First-principles data

## tetragonal AlCu (space group P4/mmm)
PET-MAD-S 1.6 (machine-learned potential) results
remark: doubtful: it relaxed to a cell whose proportions differ from the given one's by over 8%; without LO-TO splitting
maximum zone-center phonon frequency (no LO-TO splitting): 258 cm⁻¹

## tetragonal HgNaP (space group P4/nmm)
MACE-MPA-0 (machine-learned potential) results
remark: without LO-TO splitting
maximum zone-center phonon frequency (no LO-TO splitting): 238 cm⁻¹